We ran MACE-MPA-0 (machine-learned potential) on Ti5CrMn6 [Immm] and found that its lowest optical phonon at the zone centre (negative if imaginary) is 140.0 cm⁻¹.

When La2Pd2Au3 [C2/m] is calculated with PET-OMAD-S (machine-learned potential), the lowest optical phonon at the zone centre (negative if imaginary) is 38.37 cm⁻¹.

We ran SevenNet-l3i5 (machine-learned potential) on ScNbO4 [Cmmm] and found that its lowest optical phonon at the zone centre (negative if imaginary) is -140.5 cm⁻¹.

When Mg2AgF5 [Cmcm] is calculated with DFT-PBEsol, the lowest optical phonon at the zone centre (negative if imaginary) is 57.32 cm⁻¹, the mean electronic relative permittivity is 2.397 and the long-wavelength refractive index (mean over directions) is 1.548.

We ran DFT-r2SCAN on Fe2PdB2 [P4/mbm] (remark: doubtful) and found that its lowest optical phonon at the zone centre (negative if imaginary) is 83.39 cm⁻¹.

When WMo2TiSe8 [P3m1] is calculated with rVV10, the lowest optical phonon at the zone centre (negative if imaginary) is 14.23 cm⁻¹.

We ran PET-OMat-S (machine-learned potential) on AgGaSnSe4 [Imma] and found that its lowest optical phonon at the zone centre (negative if imaginary) is 43.43 cm⁻¹.

When Ni4GaSn2Sb [I4/mmm] is calculated with PET-OMat-S (machine-learned potential), the lowest optical phonon at the zone centre (negative if imaginary) is -104.1 cm⁻¹.